First-principles data

| Compound | Space group | Theory | Remark | Result |
|---|---|---|---|---|
| Fm-3m Al(110) on F-43m ScPtSb(110), fit 2 | - | r2SCAN+rVV10 | this method failed a lab check: work of separation | work of separation W_sep 1.75 J m-2 |
| TiFe6Ge6 | #191 | r2SCAN | - | minimum matching area on MgO(001) within 2% lattice mismatch 177 Å²; misfit strain for the best simple lattice match to MgO(001) 16.3 % |
| In0.6875Ga0.3125As/In0.6875Al0.3125As on In0.6875Ga0.3125As(001) | - | HSE06 with spin–orbit coupling | - | conduction-band edge of In0.6875Al0.3125As above that of In0.6875Ga0.3125As 0.377 eV; valence-band edge of In0.6875Ga0.3125As above that of In0.6875Al0.3125As 0.147 eV; calculated band gap of In0.6875Ga0.3125As 0.457 eV; calculated band gap of In0.6875Al0.3125As 0.982 eV |
| cubic BaS(100) on a SiO2(001) [P4_12_12] substrate | - | r2SCAN+rVV10 with HSE06 band edges | - | valence-band edge of BaS above that of SiO2 3.23 eV; conduction-band edge of BaS above that of SiO2 -1.26 eV |